GGA-PBEsol predicts that Al4PAs2Sb in I-42m (remark: doubtful) has a static dielectric constant ε_0 of 12.0.
GGA-PBEsol gives Li2HgSiS2Se2 in No. 42 a static dielectric constant ε_0 of 11.2.
r²SCAN gives Ca6HfO8 in No. 225 a static dielectric constant ε_0 of 12.4.
GGA-PBEsol predicts that InAl3P2As2 in R3m (+2% biaxial strain in the (0001) plane, other dimensions held) has a static dielectric constant ε_0 of 12.3.
r²SCAN predicts that CsRb2MgBr5 in No. 71 (-1.5% biaxial strain in the (100) plane) has a static dielectric constant ε_0 of 6.3.
GGA-PBEsol predicts that BaSrMgAs2 in No. 8 (remark: doubtful) has a static dielectric constant ε_0 of 16.7.
GGA-PBEsol predicts that Ca2Pb3O8 in No. 12 (at 15 GPa) has a static dielectric constant ε_0 of 10.4.
r²SCAN gives AcLu3O6 in No. 8 a static dielectric constant ε_0 of 19.9.
GGA-PBEsol gives chalcopyrite BeSiAs2 (remark: doubtful) a static dielectric constant ε_0 of 11.9.
r²SCAN gives LaInTe2 in No. 160 a static dielectric constant ε_0 of 29.0.
LDA predicts that Pb2SeBr2 in No. 166 (remark: doubtful) has a static dielectric constant ε_0 of 30.0.
r²SCAN predicts that MgGaAlS2Te2 in P1 has a static dielectric constant ε_0 of 8.7.